Simulation summary

| formula | system | method | remark | segregation energy relative to the most stable site in bulk Ir (negative = favourable) [eV] |
|---|---|---|---|---|
| in-plane diffusion of P in the Σ = 7 (321)[-111] symmetric tilt grain boundary of Ir (fcc) | - | RPBE | the same calculation in r2SCAN missed its lab check | -1.82 |
| H diffusion along the Ir(111)/N-terminated WC-type TaN(0001) coincidence interface | matched at 16:13 surface cells, rotated by 13.9°, TaN strained by 2.7% and 2.7% | PBEsol | the same calculation in r2SCAN missed its lab check; an idealized interface | -1.22 |